Computed values

Cleavage along the (111) plane of TiC (space group Fm-3m, cubic) was studied in r2SCAN (remark: this method missed its lab check; r2SCAN probably overstates the clean faces' magnetism; leaves out plastic flow and lattice trapping), where its Griffith mode-I fracture toughness equals 1.74 MPa m^0.5.

Cleavage along the (210) plane of Al (space group Fm-3m, cubic) was studied in r2SCAN (remark: this method missed its lab check; leaves out plastic flow and lattice trapping), where its Griffith mode-I fracture toughness (lowest over the crack front's directions) equals 0.54 MPa m^0.5 and its Griffith mode-I fracture toughness (highest over the crack front's directions) equals 0.55 MPa m^0.5.

Cleavage along the (11-20) plane of LiNbO3 (space group R3c, rhombohedral) (structure type: LiNbO3) was studied in r2SCAN (remark: this method missed its lab check; a lower structure may be missing; leaves out plastic flow and lattice trapping), where its Griffith mode-I fracture toughness (lowest over the crack front's directions) equals 0.64 MPa m^0.5 and its Griffith mode-I fracture toughness (highest over the crack front's directions) equals 0.67 MPa m^0.5.

Within r2SCAN, cleavage along the (100) plane of MgAl2O4 (space group Fd-3m, cubic) (spinel structure) (remark: this method missed its lab check; the slab may have begun to change phase, so it may depend on the thickness; leaves out plastic flow and lattice trapping) is found to have a Griffith mode-I fracture toughness (lowest over the crack front's directions) of 1.07 MPa m^0.5 and a Griffith mode-I fracture toughness (highest over the crack front's directions) of 1.11 MPa m^0.5.

Cleavage along the (100) plane of ZrC (space group Fm-3m, cubic) was studied in r2SCAN (remark: this method missed its lab check; leaves out plastic flow and lattice trapping), where its Griffith mode-I fracture toughness (lowest over the crack front's directions) equals 1.21 MPa m^0.5 and its Griffith mode-I fracture toughness (highest over the crack front's directions) equals 1.22 MPa m^0.5.

Within r2SCAN, cleavage along the (100) plane of Mo (space group Im-3m, cubic) (remark: this method missed its lab check; r2SCAN probably overstates the clean faces' magnetism; leaves out plastic flow and lattice trapping) is found to have a Griffith mode-I fracture toughness (lowest over the crack front's directions) of 1.57 MPa m^0.5 and a Griffith mode-I fracture toughness (highest over the crack front's directions) of 1.58 MPa m^0.5.

Cleavage along the (110) plane of NbAl3 (space group I4/mmm, tetragonal) (TiAl3 prototype, Pearson symbol tI8) was studied in r2SCAN (remark: this method missed its lab check; r2SCAN probably overstates the clean faces' magnetism; leaves out plastic flow and lattice trapping), where its Griffith mode-I fracture toughness (lowest over the crack front's directions) equals 1.04 MPa m^0.5 and its Griffith mode-I fracture toughness (highest over the crack front's directions) equals 1.09 MPa m^0.5.

Within r2SCAN, cleavage along the (10-10) plane of SiC (space group P63mc, hexagonal) (4H in Ramsdell notation) (remark: this method missed its lab check; leaves out plastic flow and lattice trapping) is found to have a Griffith mode-I fracture toughness (lowest over the crack front's directions) of 1.75 MPa m^0.5 and a Griffith mode-I fracture toughness (highest over the crack front's directions) of 1.80 MPa m^0.5.

Within r2SCAN, cleavage along the (-111) plane of HfO2 (space group P21/c, monoclinic) (monoclinic baddeleyite phase, a < b < c, β = 100°) (remark: this method missed its lab check; leaves out plastic flow and lattice trapping) is found to have a Griffith mode-I fracture toughness (lowest over the crack front's directions) of 0.83 MPa m^0.5 and a Griffith mode-I fracture toughness (highest over the crack front's directions) of 0.88 MPa m^0.5.

Within r2SCAN, cleavage along the (001) plane of TiSi2 (space group Fddd, orthorhombic) (C54-type structure, setting with b < a < c) (remark: this method missed its lab check; leaves out plastic flow and lattice trapping) is found to have a Griffith mode-I fracture toughness (lowest over the crack front's directions) of 1.12 MPa m^0.5 and a Griffith mode-I fracture toughness (highest over the crack front's directions) of 1.21 MPa m^0.5.